* Ca2Cu3Zn8Al6 (R-3m): r²SCAN (remark: metallic, and in good metals electrons carry most of the heat) electronic thermal conductivity by Wiedemann Franz at 300 K 50.00 W/(m K), Debye mean of the sound speeds 3.73 km/s, highest sound speed in any direction 5.76 km/s, lowest sound speed in any direction 3.23 km/s, acoustic impedance of a polycrystal 29.9 MRayl, least lattice thermal conductivity at 300 K by Cahill's model 0.96 W/(m K)